derived from the RPA on formation and cohesion (on r2SCAN's orbitals) run on Fe₄Zn₅ (I4/mmm, no. 139) finished: formation energy of a compound per Zn atom by the RPA = 0.01 eV